Mg5Cr7O16 [#20] was studied in r2SCAN meta-GGA, where its V/N equals 10.3 A^3/atom.
The (112) face of HfGa2Al [#139] was studied in r2SCAN meta-GGA, where its surface energy σ equals 1.38 J/m².